Calculated properties

tetragonal CsRbMnHgF₆ (P4/nmm) was studied in GGA-PBEsol, where its hole effective mass (harmonic mean over directions) equals 0.647 m₀, its max. atomic spin moment m_s equals 2.780 μB and its ΔE relative to the F4̄3m configuration equals -5.023 meV/atom.

Within GGA-PBEsol, monoclinic ordered Mg₀.₂₅Cd₀.₂₅Zn₀.₅O (Pm) (shear strain of +3% between the [100] and [010] directions) is found to have a hole effective mass (harmonic mean over directions) of 0.506 m₀, an energy difference ΔE with respect to the unstrained lattice of 1.101 meV/atom and a shear stress τ of 0.873 GPa.

Within LDA, cubic CoSbS (P2₁3) (-1.5% axial strain along [001] at fixed cross-section) (remark: doubtful) is found to have a hole effective mass (harmonic mean over directions) of 0.527 m₀.

orthorhombic Zr₃SiO₈ (Amm2) was studied in GGA-PBE (remark: doubtful), where its hole effective mass (harmonic mean over directions) equals 2.432 m₀.

tetragonal ordered CuGa₀.₅Al₀.₅Te₂ (I4̄) was studied in PBEsol+D3, where its hole effective mass (harmonic mean over directions) equals 0.193 m₀.

ScInGaN3 (P3m1) (-2.4% biaxial strain in the (10-10) plane, other dimensions held) was studied in GGA-PBEsol (remark: doubtful), where its hole effective mass (harmonic mean over directions) equals 0.659 m₀.

orthorhombic HYO₂ (Pnma) was studied in GGA-PBEsol, where its hole effective mass (harmonic mean over directions) equals 2.919 m₀.

Within GGA-PBE, buetschliite (K₂CaC₂O₆) (biaxially strained by -1.5% in the (0001) plane, cell otherwise fixed) (remark: doubtful) is found to have a hole effective mass (harmonic mean over directions) of 2.250 m₀.

Within rev-vdW-DF2, hexagonal InGaO₃ is found to have a hole effective mass (harmonic mean over directions) of 1.591 m₀.

Within vdW-DF-cx, a sheet of SnPt₂S₂Te₃Se is found to have a hole effective mass (harmonic mean over directions) of 0.835 m₀.

tetragonal zinc tin lead oxide ZnSn₂PbO₄ (I4mm) was studied in GGA-PBEsol, where its hole effective mass (harmonic mean over directions) equals 0.909 m₀.

Within GGA-PBEsol, tetragonal sodium niobium oxide Na₃NbO₈ (I4̄2m) (remark: doubtful) is found to have a hole effective mass (harmonic mean over directions) of 4.968 m₀.

monoclinic magnesium cadmium oxide Mg₅CdO₆ (P2/m) was studied in RPBE, where its hole effective mass (harmonic mean over directions) equals 1.166 m₀.

monoclinic Tl₃AsSe₂S (Cm) (under uniaxial strain of -1.6% in the [001] direction) was studied in GGA-PBE, where its hole effective mass (harmonic mean over directions) equals 0.456 m₀, its energy difference ΔE with respect to the unstrained lattice equals 0.437 meV/atom and its uniaxial stress σ (positive in tension) equals -0.250 GPa.

Within r2SCAN+D3(BJ)-ATM, Mg2Cd2CaZnO6 (Cm) (remark: doubtful) is found to have a hole effective mass (harmonic mean over directions) of 2.528 m₀.

cubic VFeSb was studied in LDA (VWN) (remark: doubtful: the gap is so narrow that the bands may be inverted), where its hole effective mass (harmonic mean over directions) equals 1.074 m₀.